Computed values

Formula, Space group, Method, Result
TlAuZrTe3, "P21/m, monoclinic", r²SCAN+rVV10, mean Tl Bader volume 30.1 Å^3; mean Au Bader volume 23.5 Å^3; mean Zr Bader volume 14.8 Å^3; mean Te Bader volume 36.0 Å^3
Ba4SeCl6, "Imm2, orthorhombic", r²SCAN+rVV10, mh* along a 1.8 m_e